First-principles data

Calculations on hexagonal Zr₄InB₂Se (P6̄m2, hexagonal) with SevenNet-0 (machine-learned potential) yield a bulk modulus of 113 GPa.

Calculations on orthorhombic VCo₂ (Immm, orthorhombic) with PBEsol yield a bulk modulus of 241 GPa.